Calculated properties

single Al vacancy on CuAl(100) (C2/m structure, Al/Cu termination), ideally cut slab, termination of lowest surface energy, bulk cell with β = 125° by DFT (r2SCAN) (remark: this method missed its lab check on pure metals' adatoms; its lowest form is Al vacancy plus Cu vacancy plus Cu adatom; this ideal face wouldn't be stable in equilibrium) => migration barrier (along [0-10]) 0.90 eV, activation energy of diffusion, formation plus migration (along [0-10], stoichiometric crystal at 300 °C) 1.73 eV, migration barrier counted from the lowest metastable state on its path (along [0-10]) 0.79 eV, saddle-point energy relative to the unreconstructed defect (along [0-10]) 0.59 eV, migration barrier (across [0-10]) 1.90 eV, activation energy of diffusion, formation plus migration (across [0-10], stoichiometric crystal at 300 °C) 2.73 eV
the gas-phase reaction TaH3Cp2 → TaH3Cp + Cp by a collision-limit estimate on ωB97M-V//PBE0-D3(BJ) with Lindemann falloff (remark: not checked against measurements) => log10 of an upper bound on the rate constant in s⁻¹ (300 °C, in 100 Pa of N2) -19.5
gaseous BH(NH2), name: amidohydridoboron by ωB97M-V//ωB97X-D3(BJ) => B 2p share of the orbital emptied by vertical ionization 61 %, B 2s share of the orbital emptied by vertical ionization 19 %, H 1s share of the orbital emptied by vertical ionization 11 %, share of the orbital emptied by vertical ionization that lies outside the free atoms' occupied shells 8 %, root-mean-square radius of the orbital emptied by vertical ionization 1.4 Å
TiN(100) (clean surface), inhibitor layer of benzotriazole (bound by benzotriazole → C6H4N3* + ½ H2), A = 1.78 nm² per cell by RPBE//r2SCAN+rVV10 (remark: r2SCAN+rVV10 missed its lab check on layers' densities and losses; its electronic state is in doubt) => saturation coverage (until sites run out or further molecules gain over 1.3 eV less than the first) 3.9 molecules per nm²
the gas-phase ion-pair formation e⁻ + ZrMeF → ZrF⁺ + CH3⁻ + e⁻ by ωB97M-V//ωB97X-D3(BJ) (remark: not checked against measurements; a ground state's spin is unsure) => thermochemical threshold energy at 0 K 9.61 eV
amorphous InGaZnO4 generated with a cooling rate of 3 K/ps, Ga atom (bonded to 4 O; 2.80 Å from the defect) at an O vacancy (charge +2; the missing O was bonded to 3 In; nearest metals In at 2.3 Å, In at 2.6 Å, In at 2.7 Å, Ga at 2.8 Å and Ga at 3.1 Å) by HSE06 on r2SCAN geometries (remark: such values missed their lab check; a learned potential made the glass) => quadrupole coupling C_Q of ⁷¹Ga 25.4 MHz
HCOOH adsorbed on Ni(111) by detailed balance with unit sticking on rev-vdW-DF2 (remark: this method missed its lab check on binding energies) => log10 of the desorption rate constant in s⁻¹ (200 °C) 9.7, log10 of the desorption rate constant in s⁻¹ (300 °C) 10.8, log10 of the desorption rate constant in s⁻¹ (400 °C) 11.5
reaction TiCpCl3(g) + 7/2 SiH3N(CH3)2(g) → TiSi2(s) + 7/2 CH3NCH2(g) + 3/2 SiCl2(g) + 5/2 C2H4(g) + 9/2 H2(g) by ωB97M(2) with measured sublimation enthalpies and rev-vdW-DF2's formation energy of the solid (remark: the same calculation in ωB97M-V missed its lab check) => reaction enthalpy at 298 K 7.30 eV
fourth transition state in the aqueous cleavage of the Hf-N bond of Hf(OH)3-NH2 (a cluster model of the oxidised surface of a nitride of Hf) by H2O2 (keeping its O-O bond), 3 further explicit waters, etchant at 1 mol/L, a path on which the metal first binds the new group; at this point: Hf-N breaks by ωB97M-V/SMD//B3LYP-D4 => Hf-N Wiberg bond order (bond to the leaving group) 0.08, intrinsic atomic orbital charge on the central Hf 1.71 e, intrinsic atomic orbital charge on the leaving N -0.84 e
Si(100)-(2×1), with one H on each dimer atom, reaction Si-H* + BuSH → Si-SBu* + H2 (BuSH = butanethiol), 1.18 nm² cell, gas at 10 Pa by transition-state theory on HSE06-D3(BJ)//r2SCAN+rVV10 (remark: r2SCAN+rVV10 missed its lab check on sticking probabilities; with estimated vibrations) => log10 of the net rate per site in s⁻¹, ignoring competing reactions (150 °C) -14.9, log10 of the net rate per site in s⁻¹, ignoring competing reactions (250 °C) -12.1, log10 of the net rate per site in s⁻¹, ignoring competing reactions (350 °C) -10.3, log10 of the net rate per site in s⁻¹, ignoring competing reactions (450 °C) -8.9
C on N's site in a stack of monoclinic HfO2(010) between TiN(001) electrodes, in the electrode's outer plane at interface 1, at a site bonded to 5 Ti, 9.4×10¹³ per cm² by hybrid DFT (HSE06) (remark: one site in one model; not checked against measurements) => formation energy at the electrode's Fermi level (against graphite and N2 molecules) 1.89 eV
amorphous In-Ga-O with In:Ga = 2:1, Ga atom (neighbours O at 1.89, 1.91, 2.02, 2.03, 2.10 and 2.23 Å; nearest metal Ga at 2.99 Å; 2.65 Å from the defect) at interstitial H (charge +1; as a hydroxyl; nearest metals Ga at 2.5 Å, Ga at 2.6 Å, Ga at 2.6 Å, In at 2.8 Å and In at 2.9 Å) by LAK ΔSCF on r2SCAN geometries (remark: not checked against measurements; a learned potential made the glass; without the cell's charged background, about 0.2 eV higher per unit of positive charge) => core-level Ga 2p binding-energy shift (relative to its element's mean in the defect-free film) 0.32 eV
slab model of the orthorhombic Pca21 HfO2 (001) surface (free-standing, 5 cation layers), polar axis along c, clean surfaces, labeled by the as-cut polarization by r2SCAN+rVV10 (remark: not checked against measurements; the film left that phase as it relaxed, and what it became depends on the search) => spacing between cation layers 1 and 2 (counted from the polarization's positive face) 2.650 Å, spacing between cation layers 2 and 3 (counted from the polarization's positive face) 2.649 Å, spacing between cation layers 3 and 4 (counted from the polarization's positive face) 2.626 Å, spacing between cation layers 4 and 5 (counted from the polarization's positive face) 2.732 Å
amorphous TiO2 surface with an OH density of 4.1 nm⁻², inhibitor layer of bis(dimethylamino)dimethylsilane (bound by SiMe2(NMe2)2 + H* → SiC4H12N* + C2H7N), A = 1.46 nm² per cell by ωB97M-V//r2SCAN+rVV10 (remark: r2SCAN+rVV10 missed its lab check on layers' densities and losses; one patch of a glass that a learned potential made) => saturation coverage (until sites run out or further molecules gain over 0.6 eV less than the first) 2.0 molecules per nm²
amorphous SiO2 surface with an OH density of 4.1 nm⁻², trichloro(cyclopentadienyl)hafnium adsorbed on a full inhibitor layer of (dimethylamino)trimethylsilane (bound by SiMe3(NMe2) + H* → SiC3H9* + C2H7N; 2.8 per nm²), 1.45 nm² slab cell, gas phase at 10 Pa by transition-state theory on r2SCAN+rVV10 (remark: not checked against measurements; one patch of a glass that a learned potential made; the slab has a lower form; with estimated vibrations) => log10 of the equilibrium fractional coverage by the intact molecule, ignoring reactions (250 °C) -9.2
amorphous Ga-Zn-O with Ga:Zn = 2:1, O atom (neighbours Zn at 1.86 Å (which has 3 O), Zn at 1.90 Å (4 O), Zn at 1.91 Å (4 O); 2.55 Å from the defect) at interstitial H (charge 0; as H on metal; nearest metals Zn at 1.7 Å, Zn at 2.8 Å, Ga at 3.2 Å, Ga at 3.3 Å and Ga at 3.4 Å) by DFT (r2SCAN) (remark: a learned potential made the glass; this form is never the stable one in HSE06) => net s spin on the atom (in its PAW sphere) 0.004 electrons, net p spin on the atom (in its PAW sphere) 0.181 electrons
hexagonal CdSe, Zr_Cd defect by r2SCAN+rVV10 with HSE06 band edges (remark: a further charge may be stable) => highest stable charge 2 e, lowest stable charge 0.00 e
isolated Mo(ads) on biaxially strained Cu(110) (ε = −1.5%, compressive) by transition-state theory on RPBE with r2SCAN+rVV10's prefactor (remark: not checked against measurements; the adatom is metastable, as it's lower once it enters or rearranges the surface; functionals disagree on its spin) => rate per path of hopping in the easiest direction (25 °C) 6e+09 s⁻¹, rate per path of hopping in the easiest direction (100 °C) 1.8e+10 s⁻¹, rate per path of hopping in the easiest direction (250 °C) 6.6e+10 s⁻¹
HfRhSn [P-62m], r2SCAN structure by hybrid DFT (HSE06) => mean Fermi velocity 6.03 ×10⁵ m/s
gaseous VCl3(SH)⁺, singlet, cation of: trichloro(sulfanyl)vanadium by ωB97X-D3(BJ) => Hirshfeld charge on the V atom 0.41 e, least positive Hirshfeld charge on one Cl atom 0.09 e, most positive Hirshfeld charge on one Cl atom 0.14 e, Hirshfeld charge on the sulfanyl ligand 0.27 e
β-ZrF4(100) slab, reaction Zr* + 4 F* + HNMe2(g) → Zr vacancy + ZrF3(NMe2)(g) + HF(g) at a top Zr atom (originally bonded to 6 F), surface area of 1.54 nm² per cell by HSE06-D3(BJ)//r2SCAN+rVV10 (remark: r2SCAN+rVV10 missed its lab check on which materials etch) => overall reaction energy per atom removed 4.16 eV
the aqueous half-reaction [CuF2(H2O)4] + e⁻ ⇌ [CuF2]⁻ + 4 H2O by LC-ωPBE-D3(BJ)/SMD//B3LYP-D4 with no outer waters and a literature proton hydration energy (remark: the same calculation in ωB97M-V/SMD missed its lab check; the method's mean absolute error on like measurements is 0.44 V) => standard reduction potential vs SHE 0.57 V
hydroxylated α-Al2O3(0001) (15.3 bridging OH/nm²), F atom (bonded to Hf; accepting an H bond from O; one of 3 alike) of intact adsorbed HfF4, θ = 0.73 nm⁻² by HSE06 ΔSCF on r2SCAN+rVV10 geometries (remark: its lab check passed, but had no case like this) => core-level F 1s binding energy (from the vacuum level of the adsorbate-free surface, calibrated to one measured line) 688.13 eV
W(001)/orthorhombic Hf0.5Zr0.5O2/W(001) stack with 6.0 extra O atoms per nm², O atom (bonded to 1 W at 2.05 Å and 2 Zr at 2.14 to 2.19 Å; 2.6 Å from the defect's centre; 2.0 Å into the orthorhombic Hf0.5Zr0.5O2 from the electrode's outer plane that the polarization points towards) at H on O's site (1.1 Å outside the electrode's outer plane that the polarization points towards) in a stack by DFT (r2SCAN) (remark: one small model of the interface; the stack has a lower, rebuilt form; includes a wider rearrangement of the stack) => Bader charge of O (ground state) -1.34 e, gain of electrons on the atom with a core hole (in the bands within about 1 eV of the Fermi level) -0.03
the gas-phase reaction MnCp(CO)2(py) → MnCp(CO)(py) + CO, py: pyridine by a collision-limit estimate on r2SCAN-D4//PBE0-D3(BJ) (remark: not checked against measurements; a ground state's spin is unsure) => log10 of an upper bound on the high-pressure rate constant in s⁻¹ (200 °C) -2.1, log10 of an upper bound on the high-pressure rate constant in s⁻¹ (300 °C) 1.7, log10 of an upper bound on the high-pressure rate constant in s⁻¹ (400 °C) 4.3
gaseous SnH3(NiPr2), name: (diisopropylamido)trihydridotin by PBE0-D3(BJ)//ωB97X-D3(BJ) (remark: not checked against measurements) => vertical ionization energy 7.40 eV, adiabatic ionization energy 6.96 eV
slab model of the orthorhombic Pca21 Hf0.5Zr0.5O2 (010) surface (free-standing, 6 cation layers), 1:1 replacement of O with NH on both faces, 1 per face per 27 Å² cell, Hf and Zr occupying alternate planes, polar along c by one-shot HSE06 on r2SCAN+rVV10 orbitals and geometries (remark: not checked against measurements; sensitive to the arrangement of H; the k-mesh can miss a band edge) => ionisation energy (face with the higher vacuum level) 6.33 eV, ionisation energy (face with the lower vacuum level) 6.29 eV, electron affinity (face with the higher vacuum level) 2.30 eV, electron affinity (face with the lower vacuum level) 2.26 eV, calculated band gap (counting any surface states) 4.03 eV
nitrogen incorporated in place of oxygen in an amorphous In-Zn-O network (In-to-Zn ratio of 2 to 1), O site with In nearest neighbors at 2.07, 2.15, 2.23 and 2.52 Å before doping, E_C − E_F = 0, energies referred to ½N2 and ½O2 by HSE06 (relaxed in HSE06) (remark: a learned potential made the glass; not checked against measurements, and a related check on crystals missed; one site in one model) => formation energy (charge +1) 4.57 eV, formation energy (charge 0) 4.64 eV, formation energy (charge -1) 4.16 eV
MnP-type NiSi(010) / 4 atomic planes of hcp Ti(0001) / MnP-type NiSi(010) junction, lowest layer named first, shared in-plane supercell holding 1:4:1 surface cells, peak strain 3.4%, angle between close-packed rows across the lower interface 13°, across the upper 13° by LDA + Landauer transport (remark: the same calculation in r2SCAN missed its lab check on sharp joins of pure metals; an idealized interface; a layer is distorted or partly rebuilt; its magnetic state is unsure) => specific resistance of one spin channel alone (spin up) 6.38 fΩ m², specific resistance of one spin channel alone (spin down) 6.38 fΩ m²
the aqueous cleavage of the Si-N bond of SiF3-NH2 (a cluster model of silicon nitride) by H3PO4, 3 further explicit waters, etchant at 1 mol/L, associative path by r2SCAN-D4/SMD//B3LYP-D4 (remark: this method missed its lab check; in ωB97M-V/SMD it lies below a neighboring minimum, so is no barrier from that side) => Gibbs energy of the second transition state relative to the separated reactants (H transfer, 25 °C) 3.6 kJ/mol
amorphous Ga2O3, O atom (bonded to 3 Ga; 3.00 Å from the defect) at an O vacancy holding one H (charge +1; as H on metal; the missing O was bonded to 3 Ga; nearest metals Ga at 1.8 Å, Ga at 2.0 Å, Ga at 2.9 Å, Ga at 3.0 Å and Ga at 3.4 Å) by DFT (r2SCAN) (remark: such values missed their lab check; a learned potential made the glass) => quadrupole coupling C_Q of ¹⁷O 4.29 MHz, field-gradient asymmetry η 0.36
initially unpassivated cubic TaN(100) with fluorine adsorbed to an areal density of 7.8 atoms/nm², surface area of 0.77 nm² per cell by r2SCAN+rVV10 (remark: r2SCAN+rVV10's magnetism here may be an artefact; the starting surface has a lower form) => number of broken back bonds in the cell 0.0